the gas-phase reaction WF6 + Si(OCH3)(OSiH3)3 → W(OSi(OSiH3)3)F5 + CH3F, second reactant: a molecular model of a methoxy group; surface modeled: silica by PBE0-D3(BJ)//ωB97X-D3(BJ) (remark: not checked against measurements) → ΔrH(298 K) -17.2 kJ mol⁻¹
bare (100) face of TiN, reaction Zr(NMe2)4 → Zr(NMe2)3* + NMe2* (Zr(NMe2)4 = tetrakis(dimethylamido)zirconium), 1.16 nm² cell by RPBE//r2SCAN+rVV10 (remark: r2SCAN+rVV10 missed its lab check on barriers; crowded by its periodic images) → Ea from the adsorbed state 1.29 eV, ΔETS (vs. separated reactants) 1.87 eV
tBuCOOH adsorbed on hydroxylated monoclinic HfO2(-111), with 2.3 terminal OH and 2.3 bridging OH per nm², coverage 0.76 per nm², intact by r2SCAN+rVV10 (remark: not checked against measurements; at best metastable, as a reacted form is lower in r2SCAN+rVV10) → adsorbate binding energy Eb (more negative = stronger binding) -1.75 eV
alpha-alumina [R-3c], hydrogen-hydrogen pair (H(i)–H(i)), charge +2, C1 symmetry, local vibrational mode: the highest of 6, mainly a stretch of O-H by DFT (r2SCAN) (remark: rough, as the stretch pulls hard on its neighbours) → isotope shift of the harmonic frequency on replacing both H atoms of the defect with D -884.4 cm⁻¹, harmonic frequency ratio r = ω(H,H)/ω(D,D) for the doubly deuterated defect 1.373, Δω_harm (¹⁶O → ¹⁸O at an O site 0.99 Å from the defect H) -10.4 cm⁻¹
α-cristobalite SiO2(101) with 4.9 Si-CH3 per nm², etch step (*O)3Si(CH3) + H2O(g) → (*O)3Si(OH) + CH4(g) (H2O replacing CH3), 1.63 nm² cell by HSE06-D3(BJ)//r2SCAN+rVV10 with a CCSD(T) cluster correction (remark: not checked against measurements) → initial-state adsorption energy Ead (negative for binding) -0.30 eV, reaction energy from separated reactants to separated products -1.18 eV, energy of the adsorbed products relative to the separated reactants -1.28 eV, E_des of the gaseous product 0.10 eV
β-Ga2O3 [C2/m], vacancy of Ga next to a vacancy of O, charge 0, spin 1/2, on the Ga site with 4 O at a mean 1.84 Å and the O site with 3 Ga at a mean 1.91 Å, about Cs symmetry, nucleus: Ga with 4 O at 1.81 to 1.89 Å, 3.29 Å from the atom with the most spin, mean of 2 alike by hybrid DFT (HSE06) → e²qQ/h for ⁶⁹Ga 18.0 MHz, asymmetry parameter η 0.50, Voronoi atomic spin population ρ -0.001 electrons
4H-silicon carbide, substitutional cobalt impurity at the silicon site (Co(Si)), on the 2b site with 4 C neighbours at a mean 1.89 Å by r2SCAN with HSE06 band edges (remark: less sure for a partly filled d or f shell; the host's gap may be too narrow; this method missed its lab check) → (1+/0) donor level above the valence band 1.31 eV, donor ionization energy (1+/0) 1.83 eV, acceptor ionization energy (0/1−) 1.72 eV, (0/1−) acceptor level below the conduction band 1.42 eV, (1−/2−) double acceptor level above the valence band 2.21 eV, (1−/2−) double acceptor level below the conduction band 0.93 eV
reaction Ni(Me-amd)2* → Ni(Me-amd)* + Me-amd* on Si-terminated NiSi2(111), Me-amd: N,N'-dimethylacetamidinate by harmonic transition-state theory on RPBE//rev-vdW-DF2 → log10 kf(200 °C) in s⁻¹ 8.1, log10 kf(300 °C) in s⁻¹ 9.0, log10 kf(400 °C) in s⁻¹ 9.6, log10 of the reverse rate coefficient in s⁻¹ per surface site at 300 °C, for unit coverages of the reacting species -1.9, log10 of the reactive uptake coefficient per gas-surface collision at T = 300 °C 0.0